Simulation summary

a free-standing (001) film of 6 cation layers cut from antipolar orthorhombic (Pbca) Hf0.5Zr0.5O2, indexed on a 10.0 × 5.2 × 5.1 Å cell, Hf and Zr in alternate planes, with 2 × (O replaced by NH) on each face per 53 Å² cell by one-shot HSE06 on r2SCAN+rVV10 orbitals and geometries (remark: not checked against measurements; the bare film is only metastable; sensitive to the arrangement of H) → IE shift vs. bare film (from bulk Ev, avg. of both faces) -0.19 eV